Relaxed structures from a DFT study of interstitial H at the Si core of the 30° Shockley partial in SiC (F-43m)

They can include metastable forms and reference structures, such as a clean host or a free molecule. Learned potentials proposed many of the starting structures, and made any amorphous part.

The defect in the dipole's cell (C288HSi288, charge +1), relaxed in r2SCAN:
577
Lattice="16.4965 -15.1155 0.7512 15.6266 15.1155 -0.6638 0 0 12.3218" pbc="T T T"
C 9.61 7.228 -0.267
Si 20.338 5.351 -0.171
C 20.322 7.227 -0.173
Si 11.408 7.851 -0.181
Si 22.092 7.862 -0.229
C 11.426 9.749 -0.156
Si 13.271 2.824 -0.092
C 13.223 4.709 -0.14
C 18.571 4.716 -0.127
Si 15.004 5.337 -0.121
C 14.988 7.223 -0.128
Si 16.768 7.851 -0.126
C 16.773 9.736 -0.099
Si 13.225 10.369 -0.099
Si 18.551 10.362 -0.121
C 18.571 12.247 -0.068
Si 11.666 0.299 0.04
C 13.272 12.261 -0.028
Si 15.074 12.899 -0.013
C 9.973 -0.364 0.115
Si 9.987 -2.253 0.229
C 22.516 -5.332 0.316
C 24.313 -2.758 0.316
Si 8.253 -4.815 0.366
Si 24.306 -4.697 0.398
C 8.273 -2.995 0.361
C 6.463 -5.391 0.454
Si 4.708 -2.234 0.549
Si 26.164 -2.159 0.671
C 4.736 -0.337 0.66
Si 3.05 0.319 0.746
C 31.686 -0.321 0.847
Si 29.934 0.32 0.899
C 3.238 2.211 0.915
C 26.305 -0.282 0.955
Si 5.059 2.819 0.976
Si 26.526 2.898 1.133
C 5.099 4.714 1.059
C 24.749 2.351 1.247
C 26.545 4.766 1.168
Si 6.905 5.314 1.192
Si 8.712 7.864 1.247
C 7.369 -0.503 1.26
C 8.785 2.144 1.318
C 10.526 4.7 1.331
Si 22.994 5.392 1.284
C 22.983 7.256 1.294
Si 23.065 -2.032 1.391
C 23.058 -0.245 1.44
Si 10.565 2.807 1.385
Si 21.265 2.855 1.394
C 15.903 4.711 1.426
C 21.234 4.732 1.361
Si 12.314 5.332 1.384
Si 17.676 5.342 1.415
C 12.306 7.224 1.371
C 17.658 7.224 1.408
Si 14.095 7.85 1.41
Si 19.432 7.852 1.379
C 14.108 9.741 1.439
C 19.431 9.731 1.401
Si 19.586 0.33 1.539
C 14.179 2.195 1.471
C 19.512 2.209 1.457
Si 15.948 2.827 1.47
Si 15.896 10.369 1.452
C 15.937 12.26 1.514
Si 17.725 12.895 1.499
C 12.523 -0.326 1.618
C 17.839 -0.316 1.576
Si 9 0.267 1.571
Si 14.275 0.31 1.58
Si 24.736 0.539 1.571
C 14.402 -12.901 1.693
Si 16.187 -12.271 1.673
C 16.231 -10.381 1.732
Si 18.018 -9.756 1.743
Si 16.216 -4.72 1.738
C 16.167 -2.834 1.685
C 21.486 -2.825 1.726
Si 12.606 -2.21 1.705
Si 17.927 -2.199 1.68
Si 12.691 -9.736 1.779
C 12.69 -7.856 1.797
C 18.032 -7.863 1.765
Si 14.464 -7.232 1.765
Si 19.818 -7.242 1.801
C 14.445 -5.348 1.752
C 19.811 -5.345 1.781
Si 10.886 -4.735 1.816
Si 21.596 -4.729 1.825
C 10.853 -2.853 1.78
Si 7.359 -2.304 1.841
C 23.417 -7.885 1.921
Si 9.136 -7.246 1.896
C 9.124 -5.38 1.909
C 25.224 -5.327 1.977
Si 5.577 -4.763 2.009
C 5.59 -2.892 2.038
Si 27.035 -4.728 2.126
Si 5.798 0.273 2.115
C 27.07 -2.829 2.212
Si 28.899 -2.214 2.271
C 2.192 -0.326 2.279
Si 0.446 0.316 2.33
C 29.035 -0.321 2.419
Si 27.307 0.326 2.508
C 5.989 2.153 2.506
H 24.345 -2.454 2.64
C 27.378 2.224 2.644
Si 25.662 5.387 2.731
Si 7.816 2.741 2.782
Si 23.89 2.951 2.82
C 7.814 4.662 2.768
C 23.877 4.799 2.812
Si 9.608 5.314 2.844
C 9.611 7.224 2.816
C 22.163 2.225 2.932
C 13.219 4.706 2.941
Si 20.34 5.353 2.91
C 20.323 7.231 2.907
Si 11.408 7.849 2.9
Si 22.094 7.869 2.851
C 11.425 9.749 2.926
Si 22.209 0.341 3.039
C 11.482 2.182 2.967
C 16.854 2.199 3.02
Si 13.264 2.818 2.99
Si 18.614 2.836 2.995
C 18.573 4.717 2.953
Si 15.001 5.336 2.96
C 14.988 7.223 2.952
Si 16.77 7.852 2.954
C 16.779 9.741 2.98
Si 13.224 10.371 2.984
Si 18.56 10.368 2.959
C 18.603 12.259 3.01
C 15.188 -0.32 3.124
C 20.48 -0.305 3.106
Si 11.582 0.301 3.132
Si 16.938 0.315 3.104
C 13.268 12.264 3.057
Si 15.067 12.898 3.07
C 17.06 -12.903 3.203
Si 18.858 -12.275 3.214
C 13.508 -2.841 3.244
C 18.85 -2.831 3.243
Si 15.265 -2.205 3.214
C 9.789 -0.344 3.216
Si 13.532 -12.264 3.253
C 13.567 -10.376 3.303
C 18.906 -10.383 3.284
Si 20.702 -9.766 3.34
Si 15.347 -9.749 3.281
C 15.355 -7.861 3.302
Si 11.802 -7.235 3.349
Si 17.135 -7.235 3.302
C 11.785 -5.358 3.341
C 17.12 -5.346 3.286
Si 13.55 -4.723 3.293
Si 18.898 -4.72 3.305
Si 9.942 -2.22 3.313
Si 20.611 -2.18 3.266
C 10.032 -7.866 3.409
C 20.723 -7.864 3.356
Si 22.518 -7.247 3.434
C 22.532 -5.325 3.401
C 6.455 -5.374 3.534
Si 24.355 -4.75 3.523
Si 8.217 -4.735 3.453
C 8.179 -2.818 3.453
Si 4.769 -2.243 3.625
C 24.509 -2.861 3.657
C 4.948 -0.349 3.716
Si 26.292 -2.199 3.822
Si 3.149 0.303 3.808
C 31.659 -0.322 3.933
Si 24.776 0.517 3.949
Si 29.914 0.32 3.992
C 3.261 2.198 3.989
Si 5.074 2.808 4.049
C 26.428 -0.322 4.052
C 5.104 4.708 4.132
Si 26.539 2.901 4.22
C 26.55 4.768 4.249
C 24.782 2.331 4.333
Si 6.906 5.312 4.269
Si 8.719 7.846 4.343
C 8.75 2.125 4.417
C 10.518 4.689 4.415
C 21.233 4.73 4.44
Si 22.992 5.393 4.37
C 22.982 7.257 4.374
C 14.181 2.195 4.548
C 19.51 2.207 4.538
Si 10.551 2.792 4.472
Si 15.949 2.827 4.549
Si 21.264 2.851 4.477
C 15.903 4.711 4.506
Si 12.311 5.326 4.465
Si 17.675 5.341 4.494
C 12.304 7.22 4.452
C 17.657 7.223 4.489
Si 14.094 7.848 4.49
Si 19.431 7.851 4.46
C 14.11 9.739 4.519
C 19.428 9.729 4.485
Si 15.897 10.369 4.531
C 23.199 -0.29 4.572
Si 14.279 0.309 4.641
Si 19.58 0.326 4.633
C 15.94 12.259 4.59
Si 17.728 12.896 4.571
C 12.53 -0.329 4.665
C 17.833 -0.317 4.661
C 14.395 -12.901 4.775
Si 16.182 -12.27 4.754
C 16.229 -10.38 4.812
Si 18.016 -9.752 4.824
C 18.033 -7.86 4.846
Si 14.465 -7.231 4.847
C 14.445 -5.347 4.835
Si 16.217 -4.72 4.819
C 10.854 -2.859 4.835
C 16.168 -2.834 4.767
C 21.583 -2.81 4.829
Si 12.606 -2.213 4.772
Si 17.932 -2.201 4.762
Si 8.927 0.26 4.823
Si 12.694 -9.734 4.861
C 12.692 -7.855 4.88
Si 19.821 -7.237 4.883
C 19.817 -5.341 4.86
Si 10.887 -4.738 4.883
Si 21.605 -4.709 4.912
Si 23.371 -2.143 4.922
C 23.419 -7.89 5.002
Si 9.135 -7.249 4.957
C 9.125 -5.384 4.955
C 25.24 -5.369 5.086
Si 5.573 -4.768 5.102
Si 7.336 -2.297 5.103
Si 27.046 -4.745 5.224
C 5.577 -2.901 5.151
C 27.121 -2.849 5.342
C 2.204 -0.323 5.324
Si 28.915 -2.213 5.38
Si 0.454 0.316 5.387
Si 5.721 0.29 5.369
C 29.013 -0.316 5.526
Si 27.26 0.341 5.612
C 5.956 2.177 5.605
C 7.34 -0.49 5.683
C 27.379 2.231 5.732
Si 25.657 5.389 5.81
Si 7.797 2.756 5.873
Si 23.897 2.906 5.886
C 7.808 4.669 5.851
C 23.881 4.776 5.885
Si 9.608 5.311 5.931
C 9.615 7.214 5.904
Si 22.091 7.861 5.932
C 11.498 2.184 6.045
C 22.161 2.222 6.004
C 13.222 4.709 6.021
C 18.57 4.716 6.033
Si 15.003 5.337 6.04
Si 20.338 5.35 5.989
C 14.987 7.223 6.033
C 20.321 7.226 5.987
Si 11.411 7.843 5.985
Si 16.767 7.851 6.035
C 11.435 9.737 6.015
Si 18.55 10.363 6.04
Si 22.254 0.342 6.089
C 16.85 2.198 6.101
Si 13.27 2.824 6.069
Si 18.612 2.835 6.074
C 16.773 9.737 6.062
Si 13.231 10.366 6.067
C 18.571 12.247 6.093
C 13.29 12.258 6.146
C 15.17 -0.319 6.206
C 20.501 -0.304 6.169
Si 11.665 0.299 6.2
Si 16.928 0.314 6.184
Si 15.082 12.898 6.155
C 17.064 -12.904 6.277
Si 13.531 -12.264 6.338
Si 18.861 -12.276 6.289
C 13.498 -2.836 6.324
C 18.856 -2.83 6.319
Si 15.259 -2.204 6.293
Si 20.628 -2.187 6.328
C 9.973 -0.364 6.275
C 13.568 -10.376 6.385
C 18.907 -10.384 6.359
Si 20.704 -9.769 6.417
Si 15.348 -9.749 6.363
C 15.356 -7.861 6.383
C 20.723 -7.869 6.435
Si 11.797 -7.231 6.43
Si 17.136 -7.235 6.382
C 11.776 -5.352 6.422
C 17.122 -5.346 6.366
Si 13.545 -4.721 6.373
Si 18.901 -4.719 6.382
Si 9.986 -2.253 6.389
C 10.023 -7.854 6.49
Si 22.517 -7.247 6.514
C 22.523 -5.334 6.481
Si 8.252 -4.816 6.527
C 8.272 -2.996 6.521
C 24.333 -2.77 6.519
C 6.463 -5.392 6.614
Si 24.322 -4.696 6.569
Si 4.708 -2.234 6.71
Si 26.168 -2.176 6.841
C 4.736 -0.337 6.821
Si 3.05 0.319 6.907
C 31.688 -0.321 7.01
C 26.31 -0.287 7.12
Si 29.936 0.319 7.064
C 3.237 2.211 7.076
Si 5.059 2.819 7.137
C 5.099 4.713 7.22
Si 26.525 2.897 7.297
C 26.545 4.766 7.329
C 7.368 -0.503 7.42
C 24.753 2.347 7.41
Si 6.904 5.315 7.353
Si 22.994 5.39 7.442
Si 8.712 7.863 7.412
C 8.785 2.143 7.479
Si 10.565 2.805 7.548
Si 21.267 2.85 7.549
C 10.527 4.696 7.496
C 21.234 4.73 7.519
Si 12.315 5.329 7.547
C 12.308 7.22 7.537
C 22.983 7.255 7.454
Si 19.432 7.853 7.539
C 23.09 -0.31 7.635
C 14.178 2.195 7.631
C 19.512 2.207 7.616
Si 15.947 2.827 7.63
C 15.902 4.711 7.587
Si 17.675 5.342 7.574
C 17.658 7.224 7.569
Si 14.096 7.848 7.573
C 14.111 9.739 7.605
C 19.431 9.732 7.561
Si 15.898 10.369 7.615
C 17.839 -0.316 7.734
Si 9 0.267 7.732
Si 14.274 0.31 7.739
Si 19.591 0.325 7.696
Si 24.732 0.53 7.744
C 15.942 12.259 7.68
Si 17.726 12.895 7.663
Si 16.188 -12.271 7.835
C 16.168 -2.834 7.843
Si 17.933 -2.201 7.834
C 12.521 -0.326 7.778
C 14.403 -12.902 7.856
C 16.232 -10.381 7.893
Si 18.018 -9.755 7.904
Si 12.691 -9.736 7.94
C 18.032 -7.863 7.926
Si 14.464 -7.231 7.926
C 14.445 -5.347 7.912
C 19.81 -5.346 7.94
Si 16.216 -4.719 7.897
C 10.853 -2.854 7.941
C 21.555 -2.822 7.913
Si 12.605 -2.211 7.864
Si 23.332 -2.159 7.945
C 12.69 -7.856 7.958
Si 19.819 -7.24 7.961
Si 10.886 -4.735 7.976
Si 21.595 -4.714 7.988
Si 7.359 -2.304 8.002
C 23.417 -7.887 8.084
Si 9.135 -7.247 8.056
C 9.124 -5.38 8.069
C 25.226 -5.337 8.141
Si 5.577 -4.763 8.17
C 5.59 -2.892 8.199
Si 27.034 -4.733 8.289
Si 5.799 0.273 8.276
C 27.074 -2.838 8.372
Si 28.896 -2.216 8.437
C 2.192 -0.326 8.441
Si 0.447 0.316 8.492
C 29.034 -0.322 8.582
Si 27.303 0.326 8.668
C 5.989 2.154 8.667
C 27.379 2.225 8.807
Si 7.817 2.742 8.943
C 7.814 4.663 8.93
Si 25.661 5.388 8.891
Si 23.889 2.953 8.977
C 23.876 4.802 8.972
Si 9.608 5.315 9.007
C 9.61 7.226 8.978
Si 22.094 7.869 9.011
C 11.482 2.182 9.129
C 22.16 2.231 9.088
Si 18.612 2.837 9.149
C 13.22 4.705 9.103
C 18.572 4.718 9.111
Si 15.002 5.335 9.121
Si 20.339 5.355 9.066
C 14.989 7.222 9.114
C 20.323 7.233 9.066
Si 11.407 7.85 9.062
Si 16.771 7.852 9.116
C 11.423 9.749 9.089
C 16.78 9.74 9.143
Si 13.221 10.369 9.146
Si 18.561 10.367 9.121
Si 22.212 0.344 9.173
C 16.852 2.199 9.179
Si 13.264 2.817 9.152
C 13.263 12.262 9.221
C 18.604 12.258 9.172
Si 15.064 12.898 9.233
C 15.186 -0.32 9.283
C 20.478 -0.304 9.262
Si 11.582 0.3 9.293
Si 16.934 0.315 9.259
C 17.061 -12.904 9.364
Si 13.532 -12.264 9.414
Si 18.858 -12.275 9.375
C 18.906 -10.383 9.445
Si 15.347 -9.749 9.442
C 17.118 -5.346 9.447
C 13.506 -2.841 9.403
C 18.844 -2.831 9.399
Si 15.262 -2.205 9.37
Si 20.61 -2.187 9.398
C 9.789 -0.344 9.377
C 13.567 -10.375 9.465
Si 20.702 -9.765 9.501
C 15.354 -7.861 9.463
C 20.721 -7.865 9.517
Si 11.802 -7.235 9.51
Si 17.134 -7.235 9.462
C 11.785 -5.358 9.501
Si 13.549 -4.723 9.453
Si 18.895 -4.72 9.46
Si 9.942 -2.22 9.474
C 10.032 -7.865 9.57
Si 22.516 -7.243 9.594
C 22.521 -5.328 9.56
Si 8.217 -4.735 9.614
Si 24.319 -4.686 9.636
C 8.179 -2.818 9.613
C 24.335 -2.753 9.563
C 6.456 -5.373 9.695
Si 4.77 -2.243 9.787
Si 26.187 -2.183 9.905
C 4.949 -0.349 9.877
Si 3.15 0.303 9.97
C 31.658 -0.322 10.095
Si 24.775 0.535 10.105
C 26.417 -0.316 10.211
Si 29.912 0.319 10.152
C 3.262 2.199 10.15
Si 5.074 2.808 10.21
C 5.105 4.709 10.293
Si 26.538 2.906 10.38
C 26.55 4.772 10.41
Si 6.907 5.314 10.429
C 24.779 2.344 10.496
Si 22.991 5.396 10.529
C 22.982 7.259 10.534
Si 8.709 7.868 10.489
C 8.751 2.126 10.578
Si 10.551 2.793 10.634
Si 21.257 2.864 10.625
C 10.518 4.691 10.576
C 21.231 4.738 10.598
Si 12.311 5.327 10.627
C 12.304 7.221 10.613
C 17.658 7.223 10.65
Si 19.432 7.85 10.62
C 19.43 9.728 10.646
C 23.183 -0.259 10.73
C 14.181 2.194 10.71
C 19.506 2.213 10.694
Si 15.949 2.826 10.709
C 15.904 4.71 10.667
Si 17.676 5.341 10.654
Si 14.095 7.848 10.651
C 14.109 9.739 10.68
Si 15.897 10.368 10.692
Si 17.727 12.896 10.732
C 12.53 -0.329 10.826
C 17.826 -0.316 10.817
Si 14.279 0.309 10.801
Si 19.569 0.333 10.777
C 15.939 12.259 10.75
C 14.395 -12.901 10.936
Si 16.182 -12.27 10.915
C 16.159 -2.835 10.925
Si 12.606 -2.213 10.932
Si 17.916 -2.199 10.908
C 16.229 -10.38 10.973
Si 18.016 -9.752 10.985
Si 12.694 -9.733 11.022
C 12.691 -7.854 11.041
C 18.031 -7.86 11.006
Si 14.464 -7.231 11.008
Si 19.819 -7.238 11.042
C 14.444 -5.347 10.996
C 19.811 -5.34 11.02
Si 10.887 -4.738 11.043
Si 16.214 -4.72 10.978
C 10.854 -2.859 10.996
C 21.555 -2.804 10.985
Si 23.333 -2.121 10.961
Si 8.928 0.26 10.984
Si 9.136 -7.248 11.118
C 9.125 -5.383 11.115
Si 21.596 -4.709 11.064
C 23.417 -7.886 11.161
C 25.217 -5.328 11.22
Si 5.574 -4.768 11.263
C 5.578 -2.901 11.313
Si 7.337 -2.297 11.264
Si 27.027 -4.73 11.373
C 27.056 -2.834 11.463
Si 28.883 -2.209 11.523
C 2.204 -0.323 11.485
Si 0.454 0.316 11.547
Si 5.721 0.29 11.53
C 29.007 -0.315 11.684
C 7.34 -0.49 11.844
Si 27.256 0.342 11.762
C 5.957 2.178 11.766
C 27.377 2.232 11.891
Si 7.797 2.757 12.034
Si 23.896 2.918 12.044
C 7.808 4.672 12.011
C 23.88 4.783 12.047
Si 25.657 5.392 11.971
Si 9.606 5.318 12.087
Si 22.221 0.396 12.204
C 11.499 2.184 12.206
C 22.15 2.253 12.157
Si 18.611 2.836 12.234
C 20.484 -0.291 12.32
Si 16.927 0.314 12.345
C 16.851 2.198 12.262
C 17.064 -12.904 12.438
Si 18.862 -12.276 12.449
Si 20.559 -2.172 12.44
C 15.17 -0.32 12.368
Si 13.53 -12.264 12.498
C 13.567 -10.376 12.546
C 18.907 -10.384 12.52
Si 15.347 -9.749 12.524
C 15.355 -7.862 12.543
Si 17.134 -7.236 12.543
C 17.119 -5.347 12.528
Si 13.544 -4.721 12.535
Si 18.894 -4.723 12.541
C 13.497 -2.837 12.486
C 18.824 -2.832 12.471
Si 15.257 -2.204 12.454
Si 20.704 -9.77 12.577
C 20.721 -7.868 12.596
Si 11.798 -7.23 12.591
C 11.776 -5.351 12.583
C 10.023 -7.852 12.651
Si 22.515 -7.25 12.673
